Calculated properties

single Rh adatom on clean NiSi(010) (Pnma setting with b as the shortest axis) by r2SCAN+rVV10 (remark: probably depends on the cell's size; the thin slab distorts; the surface is metastable, as it has a lower form) => shortest distance to an Si atom at the transition state of the lowest-barrier hop 2.19 angstrom, elevation above the unadsorbed surface's outermost atom at the activated state of the easiest hop 1.38 angstrom, Bader charge at the saddle point of the lowest-barrier hop -0.99 e, absolute Hirshfeld spin moment of the adatom at the saddle point of the easiest hop 0.00 Bohr magnetons
single Si adatom on bare Si(100), with buckled dimers (p(2×2)) by r2SCAN+rVV10 => nearest Si neighbor distance at the minimum-energy binding site 2.36 angstrom, vertical distance above the outermost atom of the clean surface, at the minimum-energy site 0.65 angstrom, net atomic charge from Bader analysis at the most stable site 0.28 e, adatom spin moment magnitude (Hirshfeld) at the preferred adsorption site 0.00 Bohr magnetons